Simulation summary

We ran r2SCAN+rVV10 on the reaction HfCp(NMe2)3 → C11H22HfN3* + H* (by C-H scission; HfCp(NMe2)3 = (cyclopentadienyl)tris(dimethylamido)hafnium) at a full inhibitor layer of butanal (bound by butanal → C4H7O* + ½ H2; 3.8 per nm²) on bare Ru(0001) surface (1.57 nm² surface unit cell) (remark: an unconfirmed saddle) and found that its reacting C-H distance at the transition state is 1.81 Å, its reacting H-Ru distance at the transition state is 1.79 Å and its reacting C-Ru distance at the transition state is 3.52 Å.

When thermal (plasma-free) ALD of Mo on Mo(110), MoF$_5$ + N$_2$H$_4$ chemistry (doses: 10 Pa for 2 s then 100 Pa for 10 s, with 5 s purges) is calculated with a mean-field microkinetic model on optB88-vdW//rev-vdW-DF2 (worse than guessing on published processes) (remark: this model missed its lab check; saturation is unsure, as dense layers rebuild the surface; no growth of Mo, with solid MoN favoured; that may be false, as this functional puts deposition too far uphill; not yet steady), the net Mo growth per cycle (100 °C) is 0.011 atoms/nm².

When a Zn atom (bonded to 5 O; to 4 O without the defect; 3.54 Å from the defect) at an O vacancy (charge +2; the missing O was bonded to 3 In and 1 Ga; nearest metals Ga at 2.1 Å, In at 2.4 Å, In at 2.4 Å, In at 2.6 Å and In at 3.1 Å) in InGaZnO$_4$ in a low-density amorphous state at 5.53 g/cm³ is calculated with r²SCAN (remark: not checked against measurements; a learned potential made the glass; without the cell's charged background, about 0.2 eV higher per unit of positive charge; with the core hole its sign may differ), the initial-state Zn 1s binding-energy shift (relative to its element's mean in the defect-free film) is 0.09 eV and the initial-state Zn 1s binding-energy shift (relative to the same atom without the defect) is 0.14 eV.

We ran DD-PBE0 on HSE06 geometries on a V$_\text{O}$-Ti$_\text{Hf}$ pair in monoclinic HfO$_2$ (P2$_1$/c) (charge +1, spin 1/2, on the O site with 3 Hf at a mean 2.08 Å, about C1 symmetry, nucleus: O with 1 Ti at 2.12 Å and 3 Hf at 2.13 to 2.21 Å, 2.12 Å from the atom with the most spin) and found that its isotropic ¹⁷O hyperfine coupling a is -4.33 MHz, its axial ¹⁷O hyperfine coupling b (A∥ = a + 2b) is -2.71 MHz, its quadrupole coupling eQVzz/h of ¹⁷O is 0.49 MHz and its net spin on the atom (in its Voronoi cell) is 0.017 electrons.